[PET-OMat-S (machine-learned potential)] Zr3N4 (R-3m): energy relative to the I-43d phase = -2.26 meV per atom